[HSE06] double perovskite YbNaCs₂Cl₆: density of states within about 0.4 eV of the Fermi energy = 1.010 states/eV per atom
[r2SCAN] Al₅Ni, (110)-oriented slab, approximately 8 Å thick, with Cu on the outermost Al sites: work function = 4.41 eV
[HSE06] trigonal AlW₂NbN₄ [P3m1], (112̄0) surface plane, 4.5 Å thick film: theoretical minimum direct band gap = 0.261 eV
[PBEsol] CoTi₂, (001)-oriented slab, ~10 Å slab cut parallel to {100} of the cubic parent structure, with V occupying the outermost Ti sites (remark: doubtful): work function = 3.77 eV
[r2SCAN] V3Cr5 [Cmmm], neutral Cr vacancy (site 3 of 3), 32-atom cell: density of states within about 0.4 eV of the Fermi energy = 0.858 states/eV per atom
[HSE06] orthorhombic Ag₂H₂F₅ [Immm], (100) surface plane, 3.5 Å thick film: density of states within about 0.2 eV of the Fermi energy = 0.337 states/eV per atom
[r2SCAN] YNi4GaAl2 [R-3m], (10-10) surface, 3.5 Å film: work function = 3.59 eV
[GW (G0W0@HSE06)] trigonal ordered InTe₀.₅Se₀.₅ [P3̄m1]: theoretical minimum direct band gap = 1.199 eV
[r2SCAN] trigonal ordered Sn₀.₅Ge₁.₅C [P3m1], (112̄0) surface plane, 3.6 Å thick film: mean nearest-neighbour distance = 1.921 Å, z_max − z_min of the slab's atomic positions = 2.933 Å, shortest interatomic distance = 1.855 Å
[r2SCAN] monoclinic Ni₄La₃Si₂ [C2/m]: density of states within about 0.2 eV of the Fermi energy = 0.748 states/eV per atom
[PBEsol] La8Al2Ge [C2/m]: cell volume per atom = 29.4 A^3/atom
[HSE12s+SOC] Sn₂InPdBa, (100)-oriented slab, around 10 Å in thickness, indices relative to the ordered structure's axes, outermost In exchanged for Ga: theoretical VBM–CBM gap = 0.00 eV
[HSE06] hexagonal Al₃PdRh₂Hf₃ [P6̄2m], (101̄0) surface plane, 18.5 Å thick film (remark: doubtful: it includes the strain energy of another functional's geometry): surface energy γ = 2.25 J m-2
[HSE06] rhombohedral Hf₂CS [R3m], N at the S position (NS), 6.25% N doping: density of states within about 0.4 eV of the Fermi energy = 0.072 states/eV per atom
[r2SCAN+SOC] trigonal Ta₂N [P3̄1m]: density of states within about 0.4 eV of the Fermi energy = 0.355 states/eV per atom
[HSE06] Sc₂O₂ClBr, freestanding sheet (remark: doubtful): ionisation energy = 8.21 eV